Simulation summary

tetragonal Ba1 P2 Rh1 Ru1 (I4̄m2) by LDA (remark: doubtful: it includes the strain energy of another functional's geometry) -> ΔHf -1.03 eV/atom
monoclinic As1 In4 N1 Sb2 (Pm) by PET-OMat-S (machine-learned potential) -> ΔHf 0.04 eV/atom
monoclinic Hf1 S2 Se4 Sn1 Zr1 (Cm) by rev-vdW-DF2 -> ΔHf -1.10 eV/atom
HfZrBi (I4mm) by optB86b-vdW (remark: doubtful: it includes the strain energy of another functional's geometry) -> ΔHf -0.25 eV/atom
monoclinic As4 Fe2 Hf1 Ni2 Zr7 (Cm) by PBEsol -> ΔHf -0.83 eV/atom
tetragonal Mo1 Ta3 W2 (P4/mmm) by PBEsol -> ΔHf -0.13 eV/atom
monoclinic Ir1 Ni2 Pd1 Si8 Ta4 (Cm) by r²SCAN -> ΔHf -0.36 eV/atom
triclinic Ge1 Mg3 Si1 Y2 (P1̄) by r2SCAN-L (remark: doubtful: it includes the strain energy of another functional's geometry) -> ΔHf -0.48 eV/atom
monoclinic Au5 Cu3 In1 (Cm) by PET-MAD-S 1.6 (machine-learned potential) -> ΔHf -0.04 eV/atom
Cu4Al4TeSe3S4 (P1) by r2SCAN-L (remark: doubtful: it includes the strain energy of another functional's geometry) -> ΔHf -0.77 eV/atom
monoclinic Cr2 S4 Zr1 (C2/m) by r²SCAN (remark: doubtful: it includes the strain energy of another functional's geometry) -> ΔHf -1.23 eV/atom
rhombohedral Au1 Ca4 Pd2 (R3̄m) by r²SCAN -> ΔHf -0.64 eV/atom
monoclinic Au3 Pd1 Sr4 Zn4 (Pm) by LDA (remark: doubtful: it includes the strain energy of another functional's geometry) -> ΔHf -0.52 eV/atom
orthorhombic Al2 As1 In2 P1 Sb2 (Cmm2) by r²SCAN -> ΔHf -0.33 eV/atom
hexagonal Co1 Ir1 Ta1 (P6₃/mmc) by MACE-MPA-0 (machine-learned potential) -> ΔHf -0.49 eV/atom
monoclinic Pd8 Sb2 Sn1 (C2/m) by PBEsol -> ΔHf -0.46 eV/atom